Simulation summary

[HSE06+D3] LuTl3O4 (P3m1): formation energy = -1.50 eV/atom